Computed values

[r²SCAN] GaCu3Sc2 (space group R-3m, #166), substitutional silicon on the gallium site, 1 out of 4: electronic DOS in a window of about ±0.4 eV centered on the Fermi energy = 0.667 states/eV per atom
[GGA-PBEsol] CaNi2In2 (space group I4/mmm), neutral Ca-on-Ni antisite, 25-atom cell: electronic DOS in a window of about ±0.4 eV centered on the Fermi energy = 0.629 states/eV per atom
[mBEEF] InSb3SeTe5 (space group R3m, #160): electronic DOS in a window of about ±0.4 eV centered on the Fermi energy = 0.139 states/eV per atom
[OFR2] Ba6Ca2Ru4O17Cl (space group C2/m): electronic DOS in a window of about ±0.4 eV centered on the Fermi energy = 0.597 states/eV per atom
[GGA-PBEsol] NiRu2B2 (space group P4/mbm, #127), substitutional platinum on the nickel site, 1 out of 8: electronic DOS in a window of about ±0.4 eV centered on the Fermi energy = 0.635 states/eV per atom
[DFT-LDA] bcc Fe (space group Im-3m), W substituting for Fe, 1 in 32: electronic DOS in a window of about ±0.4 eV centered on the Fermi energy = 0.983 states/eV per atom, spin polarization around the Fermi energy = 25.24 %, M_tot per cell = 66.53 Bohr magnetons, maximum local spin moment = 2.374 Bohr magnetons
[optB88-vdW] TcNa2I6 (space group R-3, #148): electronic DOS in a window of about ±0.4 eV centered on the Fermi energy = 0.840 states/eV per atom
[HSE] Al3GaN3Sb, neutral antimony vacancy in a sheet, simulation box of 32 atoms (remark: doubtful): electronic DOS in a window of about ±0.4 eV centered on the Fermi energy = 0.118 states/eV per atom